{"formula": "titanium platinum aluminum carbide Ti3PtAl2C", "sg": "Fd-3m", "xc": "r2SCAN", "dNN(Ti–C) [Å]": 2.17, "dNN(Pt–Al) [Å]": 2.52}
{"formula": "strontium lanthanum iridium germanide SrLaIr4Ge4", "sg": "P4/mmm", "xc": "r2SCAN", "dNN(Ir–Ge) [Å]": 2.46, "dNN(La–Ge) [Å]": 3.27, "dNN(Sr–Ge) [Å]": 3.28}
{"formula": "TaNi2Te2Se", "sg": "P2_1/m", "xc": "r2SCAN+rVV10", "dNN(Ni–Se) [Å]": 2.36, "nearest-neighbour spacing d(Ni–Ni) [Å]": 2.49, "dNN(Ta–Se) [Å]": 2.49, "dNN(Ni–Te) [Å]": 2.52}
{"formula": "Ba2TeS", "sg": "P6_3/mmc", "xc": "r2SCAN+rVV10", "dNN(Ba–S) [Å]": 3.24, "dNN(Ba–Te) [Å]": 3.48}
{"formula": "cesium rubidium gold oxide Cs5RbAu2O", "sg": "I4mm", "xc": "r2SCAN", "dNN(Cs–O) [Å]": 2.73, "dNN(Rb–O) [Å]": 2.75, "dNN(Cs–Au) [Å]": 4.06}
{"formula": "BiAuOS", "sg": "P2_1", "xc": "r2SCAN", "dNN(Bi–O) [Å]": 2.21, "dNN(Au–S) [Å]": 2.29}
{"formula": "La2Fe5Co12 intermetallic", "sg": "R-3m", "xc": "r2SCAN", "nearest-neighbour spacing d(Fe–Fe) [Å]": 2.34, "nearest-neighbour spacing d(Co–Co) [Å]": 2.40, "dNN(Fe–Co) [Å]": 2.41, "dNN(La–Co) [Å]": 3.07}
{"formula": "Sr6N3Br2F", "sg": "P-3m1", "xc": "r2SCAN", "dNN(Sr–N) [Å]": 2.61, "dNN(Sr–F) [Å]": 2.78, "dNN(Sr–Br) [Å]": 3.25}
{"formula": "francium bismuth chloride FrBi2Cl7", "sg": "Cmmm", "xc": "r2SCAN+rVV10", "dNN(Bi–Cl) [Å]": 2.71, "dNN(Fr–Cl) [Å]": 3.69}
{"formula": "Co2TaGa intermetallic", "sg": "P6_3/mmc", "xc": "r2SCAN", "nearest-neighbour spacing d(Co–Co) [Å]": 2.34, "dNN(Co–Ga) [Å]": 2.45, "dNN(Co–Ta) [Å]": 2.61}
{"formula": "SmCuIn intermetallic", "sg": "P-62m", "xc": "r2SCAN", "dNN(Cu–In) [Å]": 2.75, "dNN(Sm–Cu) [Å]": 3.03}
{"formula": "Y3Ru2Rh intermetallic", "sg": "P4/mmm", "xc": "r2SCAN", "dNN(Y–Ru) [Å]": 2.92, "dNN(Y–Rh) [Å]": 2.96}
{"formula": "Rb3K2AuP2", "sg": "R-3m", "xc": "r2SCAN+rVV10", "dNN(Au–P) [Å]": 2.41, "dNN(K–P) [Å]": 3.32, "dNN(Rb–Au) [Å]": 3.41, "dNN(Rb–K) [Å]": 3.55}
{"formula": "Mg6IrAg3 intermetallic", "sg": "P2_1/m", "xc": "r2SCAN", "dNN(Mg–Ir) [Å]": 2.66, "dNN(Mg–Ag) [Å]": 2.75, "nearest-neighbour spacing d(Mg–Mg) [Å]": 2.83}
{"formula": "tantalum vanadium boride Ta2V3B2", "sg": "C2/m", "xc": "r2SCAN", "nearest-neighbour spacing d(B–B) [Å]": 1.86, "dNN(V–B) [Å]": 2.24, "dNN(Ta–B) [Å]": 2.41}
{"formula": "Zr2ZnAl intermetallic", "sg": "P4/mmm", "xc": "r2SCAN", "dNN(Zr–Zn) [Å]": 2.92, "dNN(Zr–Al) [Å]": 2.98}